Simulation summary

Task: estimate the DFT (LDA) result for tetragonal LaMnGe [P4/nmm, #129] (+2% uniaxial strain along [001]).
Answer: magnetization M 0.54 μB per atom

Q: What does DFT-r2SCAN give for KRuBi2O6 [R3] (-3.6% biaxial strain in the (0001) plane, other dimensions held)?
A: The magnetization M is 0.23 μB per atom.

Task: estimate the DFT-r2SCAN result for rhombohedral RuCo<sub>3</sub>GeSi<sub>3</sub> [R3, #146] (-2% biaxial strain in the (0001) plane).
Answer: magnetization M 0.14 μB per atom

Task: estimate the GAM result for CoIrF6 [P-3].
Answer: magnetization M 0.38 μB per atom

Task: estimate the DFT-r2SCAN result for hexagonal FeTe (iron(II) telluride) [P6<sub>3</sub>/mmc, #194].
Answer: magnetization M 1.40 μB per atom

Task: estimate the DFT-HSE06 result for tetragonal CrPt<sub>12</sub>Zn<sub>3</sub> [P4/mmm, #123] (-1.5% biaxial strain in the (001) plane).
Answer: magnetization M 0.16 μB per atom

Q: What does DFT-r2SCAN give for tetragonal CuZnO<sub>2</sub> [I4<sub>1</sub>/amd, #141]?
A: The magnetization M is 0.25 μB per atom.

Q: What does DFT-r2SCAN give for RuCo4NiGa2 [R-3m]?
A: The magnetization M is 1.00 μB per atom.

Q: What does DFT-PBEsol give for orthorhombic Mn<sub>3</sub>FeCo<sub>2</sub>Ni<sub>6</sub> [Pmm2, #25] (-1% biaxial strain in the (001) plane)?
A: The magnetization M is 1.28 μB per atom.

Q: What does HSE06+D3(BJ) give for VCl3 [C2/m]?
A: The magnetization M is 0.50 μB per atom.

Q: What does DFT-PBEsol give for tetragonal MnFe<sub>4</sub>Pd<sub>2</sub>Ni [P4/mmm, #123]?
A: The magnetization M is 1.92 μB per atom.

Q: What does DFT-PBEsol give for monoclinic NiAg<sub>2</sub>CuO<sub>4</sub> [P2/m, #10] (-1% biaxial strain in the (001) plane)?
A: The magnetization M is 0.10 μB per atom.